## Nb6CN2 (P-31m)
PET-OMat-S (machine-learned potential) results
lowest ω_opt(Γ) (< 0 if imaginary): 122.4 1/cm

## Ag3Cu2Al3 (P3m1)
PET-MAD-S 1.6 (machine-learned potential) results
lowest ω_opt(Γ) (< 0 if imaginary): 36.94 1/cm

## Ti2V2Mn (I4/mmm)
MACE-MPA-0 (machine-learned potential) results
lowest ω_opt(Γ) (< 0 if imaginary): 90.45 1/cm

## Ca2CdSbBi (Cmc21)
PET-OMat-S (machine-learned potential) results
lowest ω_opt(Γ) (< 0 if imaginary): 34.04 1/cm